- Sc5Se2 (111) (C2/c): r2SCAN meta-GGA surface energy 1.06 J/m²
- aluminate sodalite Ca4Al6O12S (321): r2SCAN meta-GGA (remark: may be polar) surface energy 1.44 J/m²
- Ti3CuO (Cmcm), (010) surface: r2SCAN meta-GGA surface energy 2.03 J/m²
- KYC8O8 (112) (P4/mcc): r2SCAN meta-GGA surface energy 0.49 J/m²
- Al11O15N (10-1) (Cm): r2SCAN+rVV10 (remark: may be polar) surface energy 2.11 J/m²
- CaCu3Pt4O12 (Im-3), (321) surface: r2SCAN meta-GGA (remark: perhaps lowered by a distortion) surface energy 1.54 J/m²
- Ti2NbPd (Fm-3m), (331) surface: r2SCAN meta-GGA surface energy 2.19 J/m²
- ZnMnTi2O6 (10-17) (R3): r2SCAN meta-GGA surface energy 0.94 J/m²
- Li2BaSiS4 (001) (I-42m): r2SCAN meta-GGA surface energy 0.59 J/m²
- Mn2CoB2 (010) (Cmmm): r2SCAN meta-GGA surface energy 2.78 J/m²
- K2Sn2S5 (C2/c), (110) surface: r2SCAN+rVV10 surface energy 0.29 J/m²
- TlAsO2 (210) (Pbcm): r2SCAN meta-GGA surface energy 0.19 J/m²
- Nb3GaSi (131) (Cmmm): r2SCAN meta-GGA surface energy 2.31 J/m²
- Dy6Mn23 (Fm-3m), (111) surface: r2SCAN meta-GGA surface energy 1.57 J/m²
- β-Nb2N (10-10): r2SCAN meta-GGA surface energy 2.85 J/m²
- Ta5Ga3 (114) (I4/mcm): r2SCAN meta-GGA surface energy 2.58 J/m²
- L12 TaRh3 (211): r2SCAN meta-GGA surface energy 2.94 J/m²
- NaInSn2 (011) (P2_12_12_1): r2SCAN meta-GGA surface energy 0.51 J/m²
- TaCu3 (001) (P4/mmm): r2SCAN meta-GGA surface energy 1.80 J/m²
- Ti3NiO (130) (Cmcm), ISPIN = 1: r2SCAN meta-GGA surface energy 1.85 J/m²
- CaPbTe2 (001) (P4/mmm): r2SCAN+rVV10 surface energy 0.40 J/m²
- alpha-Fe2O3 (0001) (R-3c): r2SCAN meta-GGA surface energy 1.33 J/m² [measured: Fe2O3 (haematite, R-3c): mean surface energy 1.357 J/m² (surface free energy in vacuo)]
- SrFe4Sb12 (110) (Im-3): r2SCAN meta-GGA surface energy 0.77 J/m²
- WIr2 (103) (Pnma): r2SCAN meta-GGA surface energy 3.22 J/m²
- SrLaMgRuO6 (11-1) (Pc): r2SCAN meta-GGA (remark: may be polar) surface energy 1.45 J/m²
- AsCl3 (012) (P2_12_12_1): r2SCAN+rVV10 surface energy 0.11 J/m²
- MnTaOF5·4H2O (P21), (11-1) surface: r2SCAN+U+rVV10 surface energy 0.24 J/m²
- scheelite-type KIO4 (213): r2SCAN meta-GGA (remark: may be polar) surface energy 0.41 J/m²
- Sb2C4O5F12 (010) (C2/c): r2SCAN+D4 surface energy 0.10 J/m²
- CaMgPd (Pnma), (101) surface: r2SCAN meta-GGA surface energy 0.81 J/m²
- In2GeSe (P-4m2), (101) surface: r2SCAN meta-GGA surface energy 0.60 J/m²
- Ti2CrRh (331) (Fm-3m): r2SCAN meta-GGA surface energy 2.17 J/m²